DFT results

compound	space group	functional	elastic constant C33 [GPa]	elastic constant C44 [GPa]	Poisson's ratio (Hill average)	longitudinal speed of sound in a polycrystal [km/s]	transverse speed of sound in a polycrystal [km/s]	elastic Debye temperature [K]
RuGe4	P3121	r²SCAN	209.6	57.31	0.326	4.750	2.415	311.0